Calculated properties

Q: What does r2SCAN give for CaMg5La2 (C2/m)?
A: The density of states within about 0.4 eV of the Fermi level is 0.781 states/eV per atom.

Task: estimate the r2SCAN+D3(BJ) result for a neutral O vacancy (next to 2 Hf and 1 Nb) in TiHf2NbO8 (Cmmm) (24-atom cell) (remark: doubtful: the cell's symmetry or starting geometry may have kept it from a lower structure).
Answer: calculated widest gap near the Fermi level 1.978 eV and calculated gap between filled and empty levels 0.000 eV

Task: estimate the AM05 result for Ti substituting for In (site 2 of 5) in In5GaAs2Sb4 (Cm) (1 in 15) (remark: doubtful: it includes the strain energy of another functional's geometry).
Answer: substitution energy 0.73 eV

Task: estimate the SG4 result for the neutral Al self-interstitial (Al_i) in tetragonal Sn3Al2Zn3N8 (P-4) (supercell size: 32 atoms, reference: pure elements) (remark: doubtful: it includes the strain energy of another functional's geometry).
Answer: formation energy 2.88 eV

Task: estimate the OFR2 result for an Al-for-Ge substitution (Al_Ge) in cubic Cr3Ge (Pm-3n) (substituted fraction x = 1/8) (remark: doubtful: it includes the strain energy of another functional's geometry).
Answer: substitution energy 0.11 eV

Q: What does r2SCAN+D3(BJ) give for Sb substituting for Pt in 1T-PtSe2 (P-3m1) (1 in 9)?
A: The substitution energy is 0.94 eV.

Task: estimate the HSE06 result for the (100) surface of Cs5H4Br (C2/m) (13.2 Å film).
Answer: calculated band gap 2.99 eV

Task: estimate the MACE-MPA-0 (machine-learned potential) result for triclinic MnRh2Se6 (P-1).
Answer: volume 19.8 Å³/atom

Task: estimate the r2SCAN+D3(BJ) result for tetragonal ZnAg2Sc (P4mm).
Answer: volume 17.3 Å³/atom

Task: estimate the r2SCAN result for a Rh-for-Si substitution (Rh_Si) (4-fold site) in benitoite-type BaSi4O9 (substituted fraction x = 1/8).
Answer: substitution energy 8.58 eV

Q: What does rVV10 give for monoclinic ScSbS3 (P2_1/m)?
A: The volume is 23.8 Å³/atom.

Task: estimate the HSE06 result for the rhombohedral InScO(10-11) surface (R-3m) (t_film = 5.9 Å) (remark: doubtful: it includes the strain energy of another functional's geometry).
Answer: surface energy 0.74 J/m2